DFT results

DFT (PBEsol) run on GaAlIn₄P₂As₄ (P1) finished: cell volume per atom = 25 A^3/atom